| formula | symmetry | case | method | remark | result |
|---|---|---|---|---|---|
| PdMoTi2 | Fm-3m | - | PBEsol | - | density of states within about 0.4 eV of the Fermi energy 0.580 states/eV per atom |
| AgNiPt2 | R-3m | - | PBEsol | - | elastic constant C12 165.0 GPa; elastic constant C13 146.1 GPa; elastic constant C33 325.7 GPa; elastic constant C44 50.96 GPa; maximum local spin moment 0.796 Bohr magnetons; Poisson's ratio ν_H in the Hill approximation 0.349 |
| In3Ga2AsSb4 | Imm2 | - | PBEsol | - | Debye temperature Θ_D from the average sound velocity 220.7 K |
| Ga3InAsSb3 | R3m | neutral indium on the antimony site (next to 3 Ga and 1 In), 32 atoms/cell | r2SCAN | - | density of states within about 0.4 eV of the Fermi energy 0.165 states/eV per atom |
| SrBaTe2 | R3m | (11-20) facet, 7.0 Å thick | r2SCAN | - | surface energy σ 0.6 J/m² |
| ZrRuSb | F-43m | (110) surface, 15.5 Å film | r²SCAN+SOC | - | density of states within about 0.2 eV of the Fermi energy 1.031 states/eV per atom |
| double perovskite NiMnSc2O6 | - | (010) facet, 5.3 Å thick | PBEsol+U | not the ground state; doubtful: it includes the strain energy of another functional's geometry | surface energy σ 1.7 J/m² |
| RhTi2 | I4/mmm | strontium-for-rhodium substitution, substitution level 1/9 | r2SCAN | - | unit-cell parameter a 3.107 angstrom; unit-cell edge length c 9.829 angstrom; mean dopant–neighbour distance over the 8 closest atoms 2.813 angstrom; ΔV/V (per-atom volumes) 3.986 % |
| Co2AgAl4 | R-3m | - | r2SCAN | doubtful: it includes the strain energy of another functional's geometry | formation enthalpy -0.1 eV/atom |
| Y2Mg | Cmcm | (001) facet, 5.4 Å thick | SG4 | - | work function Φ 3.2 eV |
| Mo2TaN3 | P-31m | neutral molybdenum vacancy defect (site 1 of 3), 36-atom supercell, referenced to the pure elements | r2SCAN | - | formation energy E_f 0.5 eV |
| Sn2Al3ZnCa3 | P31m | antimony-for-tin substitution, substitution level 1/12 | PBEsol | - | density of states within about 0.4 eV of the Fermi energy 0.356 states/eV per atom |
| Sr2Zn6Ga3 | P-62m | - | PBEsol | - | formation enthalpy -0.3 eV/atom |
| Al2AsSb | Pmm2 | neutral aluminum on the arsenic site (site 2 of 2), 48-atom supercell, referenced to the pure elements | r²SCAN+SOC | doubtful: it includes the strain energy of another functional's geometry | formation energy E_f 3.6 eV |
| CoPS | P21/c | (010) surface, 13.4 Å film | SG4 | - | ionization potential 4.8 eV |
| Sb2Se2Te | R-3m | ruthenium-for-antimony substitution, substitution level 1/14 | HSE06 | - | calculated maximum gap around the Fermi energy 0.578 eV; calculated gap between the highest occupied and lowest unoccupied levels 0.000 eV |